Formula, Space group, System, Theory, ML-potential V_O hopping barrier E_mig for the easiest percolating pathway [eV]
Sc6ReO12, R-3, "ion: O, by: vacancy, directions: 1", a learned potential (on structures that it relaxed and DFT didn't), 1.09
titanium tin oxide TiSn2O4, P42/mbc, "ion: O, by: vacancy, directions: 1", a learned potential (on structures that it relaxed and DFT didn't), 0.64
MgSb2O6, P42/mnm, "ion: O, by: vacancy, directions: 1", a learned potential (on structures that it relaxed and DFT didn't), 1.10
perovskite NaSbO3, Pnma, "ion: O, by: vacancy, directions: 1", a learned potential (on structures that it relaxed and DFT didn't), 0.88